MgZn2Ge6As8 in P4332; r2SCAN; density: 4.98 g/cm³; energy above competing phases: 32 meV/atom; cohesive energy: 3.17 eV/atom
TbFeSi in P4/nmm; PBEsol; density: 7.82 g/cm³; energy above competing phases: -55 meV/atom; states at Fermi level: 1.00 per eV per atom
Mg2Mo3O8 in P6_3mc; r2SCAN+U; density: 5.41 g/cm³; energy above competing phases: 68 meV/atom
PtTe6 in R-3; r2SCAN+rVV10; density: 8.10 g/cm³; energy above competing phases: 58 meV/atom; cohesive energy: 3.15 eV/atom; states at Fermi level: 0.47 per eV per atom
ordered GaAs0.75P0.25 in P-43m; r2SCAN; density: 5.02 g/cm³; energy above competing phases: 5 meV/atom; cohesive energy: 3.38 eV/atom
Cs2Rb11Ag2P5 in P63/mmc; r2SCAN+rVV10; density: 3.52 g/cm³; energy above competing phases: -2 meV/atom; cohesive energy: 2.09 eV/atom
HgBeF4 in P2_1/c; r2SCAN; density: 6.82 g/cm³; energy above competing phases: 16 meV/atom; cohesive energy: 3.84 eV/atom
Ag13Ta12N11 in P-3m1; r2SCAN; density: 12.83 g/cm³; energy above competing phases: 49 meV/atom; cohesive energy: 5.94 eV/atom; states at Fermi level: 0.15 per eV per atom
Cs2Zr6Te9 in P-62m; rev-vdW-DF2; density: 6.13 g/cm³; energy above competing phases: 91 meV/atom; states at Fermi level: 1.04 per eV per atom
Ti2ZnBi in I4/mmm; r2SCAN; density: 7.08 g/cm³; energy above competing phases: 225 meV/atom; cohesive energy: 3.32 eV/atom; states at Fermi level: 0.57 per eV per atom
BaTeI in Immm; r2SCAN+rVV10; density: 5.01 g/cm³; energy above competing phases: 32 meV/atom; cohesive energy: 3.81 eV/atom
LiZnGaSi3S3 in C2/m; r2SCAN+rVV10; density: 2.99 g/cm³; energy above competing phases: 38 meV/atom; cohesive energy: 4.04 eV/atom
NiV2O4 in Imma; r2SCAN; density: 5.16 g/cm³; energy above competing phases: 74 meV/atom; cohesive energy: 5.82 eV/atom; states at Fermi level: 0.19 per eV per atom
NbNi6Al in Fm-3m; r2SCAN; density: 8.52 g/cm³; cohesive energy: 5.07 eV/atom; states at Fermi level: 0.172 per eV per atom
Ba2LuHfHO5 in Pmc2_1; r2SCAN; density: 7.77 g/cm³; energy above competing phases: 5 meV/atom; cohesive energy: 6.29 eV/atom
PrAlO3 in R-3c; r2SCAN; density: 6.67 g/cm³; energy above competing phases: -98 meV/atom
Cr5Si2O12 in P-1; r2SCAN+U+rVV10; density: 4.22 g/cm³; energy above competing phases: 46 meV/atom
Ca8GaGe3 in Pm-3m; PBEsol; density: 2.76 g/cm³; energy above competing phases: 81 meV/atom; states at Fermi level: 0.75 per eV per atom
BeGaAlSbAsTe in P3m1; r2SCAN+rVV10; density: 4.84 g/cm³; cohesive energy: 3.54 eV/atom
CsAlO2 in Fd-3m; r2SCAN; density: 4.75 g/cm³; energy above competing phases: -161 meV/atom; cohesive energy: 5.26 eV/atom
HfSi2N4 in R-3m; r2SCAN+rVV10; density: 6.32 g/cm³; cohesive energy: 6.40 eV/atom
Er8AuAl7O24 in P-1; r2SCAN0; density: 8.56 g/cm³; energy above competing phases: 81 meV/atom
MgCrN2 in R-3m; r2SCAN; density: 4.71 g/cm³; energy above competing phases: 32 meV/atom; cohesive energy: 4.53 eV/atom
KNb12C8Se8 in P6_3/mmc; r2SCAN; density: 6.05 g/cm³; energy above competing phases: 46 meV/atom; cohesive energy: 6.32 eV/atom; states at Fermi level: 0.37 per eV per atom